formula  symmetry  method  reflectance dip wavelength [nm]  R at the reflectance dip [%]
Pd2LaAsP  #129  r2SCAN  630  40
CaCo3Ga2  P6/mmm  r2SCAN  410  45
NiMgSb  #62  r2SCAN  650  37
ScVC2  P63/mmc  r2SCAN  420  34